[MS-B86bl] Fe2Al3Si in Fd-3m, Cu substituting for Al, 1 in 12 (remark: doubtful: it includes the strain energy of another functional's geometry): substitution energy = 0.5 eV
[HSE06] MgCN2 in R-3m, Ca substituting for Mg, 1 in 16 (remark: doubtful: it includes the strain energy of another functional's geometry): substitution energy = -0.7 eV
[MACE-MPA-0 (machine-learned potential)] ScCs₂Cl₅ in P4/mmm, Hf substitutional on Sc (Hf_Sc), 1-in-4 replacement: substitution energy = 1.7 eV
[PET-OMat-S (machine-learned potential)] Ag2In2GeSe6 in Cc, Bi substituting for Ge, 1 in 4: substitution energy = 1.4 eV
[r2SCAN] thortveitite-type Sc₂Ge₂O₇, In substitutional on Ge (In_Ge), 1-in-6 replacement: substitution energy = 3.6 eV
[PBEsol] Zn₆W in Fm3̄m, Mg substitutional on Zn (Mg_Zn), 1-in-24 replacement: substitution energy = 0.3 eV
[r2SCAN] delafossite InAgO₂ in R3̄m, Hg substitutional on In (Hg_In), 1-in-7 replacement: substitution energy = 4.8 eV
[MACE-MPA-0 (machine-learned potential)] CsCl-type RuTi, In substitutional on Ti (In_Ti), 1-in-16 replacement: substitution energy = 1.2 eV
[PBEsol] MoTa₄Si₃C₈ in P3m1, N substitutional on C (N_C) (site 4 of 8), 1-in-24 replacement: substitution energy = -1.5 eV
[r2SCAN] K3B6O10Br in R3m, No. 160, Rb-on-K substitution, 1 in 6: substitution energy = 0.1 eV
[rVV10] MoWTa₂Se₈ in P3m1, vanadium substitutional on Ta (site 2 of 2), 1-in-6 replacement: substitution energy = 0.2 eV
[r2SCAN] Al₃CuY₃ in P1̄, Ge substitutional on Al (Ge_Al) (next to 2 Al), 1-in-12 replacement: substitution energy = -1.3 eV